Simulation summary

Compound  Case  Method  Remark  Result
gaseous GeO(OH)  name: hydroxooxogermanium  ωB97X-D3(BJ)  -  zero-point energy 0.415 eV
gaseous Al(OH)2⁻  singlet, anion of: dihydroxoaluminium  ωB97X-D3(BJ)  -  zero-point energy 0.713 eV; lowest harmonic wavenumber 240 cm-1; highest harmonic wavenumber 3903 cm-1
gaseous Ga(dmae)  name: (2-dimethylaminoethoxo)gallium  ωB97X-D3(BJ)  -  zero-point energy 3.950 eV
gaseous ZrF3(NMe2)⁺  doublet, cation of: (dimethylamido)trifluorozirconium  ωB97X-D3(BJ)  -  zero-point energy 2.348 eV
gaseous RuF2(CO)⁻  doublet, anion of: carbonyldifluororuthenium  ωB97X-D3(BJ)  -  zero-point energy 0.311 eV; lowest harmonic wavenumber 104 cm-1; highest harmonic wavenumber 1957 cm-1
gaseous Bi(OMe)3⁻  doublet, anion of: trimethoxobismuth  ωB97X-D3(BJ)  -  zero-point energy 3.294 eV
gaseous AlCl3(thf)⁺  doublet, cation of: trichloro(tetrahydrofuran)aluminium  ωB97X-D3(BJ)  -  zero-point energy 3.411 eV
gaseous HfF4(SMe2)⁻  doublet, in loosely held pieces, anion of: (dimethyl sulfide)tetrafluorohafnium  ωB97X-D3(BJ)  -  zero-point energy 2.128 eV
gaseous Rh(NO)⁺  doublet, cation of: nitrosylrhodium  ωB97X-D3(BJ)  -  zero-point energy 0.196 eV
gaseous SiMe3Br⁺  doublet, cation of: bromotrimethylsilane  ωB97X-D3(BJ)  -  zero-point energy 2.996 eV
gaseous BCl2(OSiH3)⁻  doublet, anion of: dichloro(siloxy)borane  ωB97X-D3(BJ)  the ion is at best metastable  zero-point energy 0.954 eV; lowest harmonic wavenumber 41 cm-1; highest harmonic wavenumber 2216 cm-1
gaseous RhCl3⁻  quartet, anion of: rhodium trichloride  ωB97X-D3(BJ)  a ground state's spin is unsure  zero-point energy 0.072 eV
gaseous SiH2=NH  name: silanimine  ωB97X-D3(BJ)  -  zero-point energy 0.811 eV; lowest harmonic wavenumber 571 cm-1; highest harmonic wavenumber 3640 cm-1
gaseous PO(OH)  name: hydroxooxophosphorus  ωB97X-D3(BJ)  -  zero-point energy 0.491 eV
gaseous HfH2⁺  doublet, cation of: hafnium dihydride  ωB97X-D3(BJ)  -  zero-point energy 0.272 eV
gaseous IrO2(OH)⁺  doublet, cation of: hydroxodioxoiridium  ωB97X-D3(BJ)  -  zero-point energy 0.510 eV; lowest harmonic wavenumber 144 cm-1; highest harmonic wavenumber 3700 cm-1
gaseous IrCp(C4H6)  name: (butadiene)(cyclopentadienyl)iridium  ωB97X-D3(BJ)  -  zero-point energy 4.767 eV
gaseous Al(OH2)⁺  singlet, cation of: aquaaluminium  ωB97X-D3(BJ)  -  zero-point energy 0.643 eV
gaseous AlMe2(OAc)⁺  doublet, cation of: (acetato)dimethylaluminium  ωB97X-D3(BJ)  -  zero-point energy 3.321 eV
gaseous SiF3(NiPr2)⁺  doublet, cation of: (diisopropylamino)trifluorosilane  ωB97X-D3(BJ)  -  zero-point energy 5.619 eV
gaseous GeMe3Cl  name: chlorotrimethylgermane  ωB97X-D3(BJ)  -  zero-point energy 3.046 eV
gaseous SiCl3  name: silicon trichloride  ωB97X-D3(BJ)  -  zero-point energy 0.140 eV
gaseous CuO2⁻  triplet, anion of: copper dioxide  ωB97X-D3(BJ)  -  zero-point energy 0.098 eV
gaseous C2H3F⁺  doublet, cation of: fluoroethylene  ωB97X-D3(BJ)  -  zero-point energy 1.185 eV; lowest harmonic wavenumber 407 cm-1; highest harmonic wavenumber 3284 cm-1
gaseous Ga(allyl)Me⁻  singlet, anion of: (allyl)(methyl)gallium  ωB97X-D3(BJ)  -  zero-point energy 2.796 eV
gaseous SnF4(PH3)⁻  doublet, in loosely held pieces, anion of: tetrafluoro(phosphine)tin  ωB97X-D3(BJ)  -  zero-point energy 0.882 eV
gaseous TiF4(OMe2)⁻  doublet, anion of: (dimethyl ether)tetrafluorotitanium  ωB97X-D3(BJ)  -  zero-point energy 2.440 eV
gaseous Mg(NH2)(OiPr)⁻  doublet, anion of: amido(isopropoxo)magnesium  ωB97X-D3(BJ)  -  zero-point energy 3.277 eV
gaseous BBr2⁻  singlet, anion of: boron dibromide  ωB97X-D3(BJ)  -  zero-point energy 0.063 eV
gaseous MoCl3(OEt)⁻  quartet, anion of: trichloro(ethoxo)molybdenum  ωB97X-D3(BJ)  -  zero-point energy 2.005 eV
gaseous Re(O)H⁻  quartet, anion of: hydridooxorhenium  ωB97X-D3(BJ)  -  zero-point energy 0.205 eV
gaseous Mo(C6H6)(CO)3⁻  doublet, anion of: (benzene)tricarbonylmolybdenum  ωB97X-D3(BJ)  -  zero-point energy 3.379 eV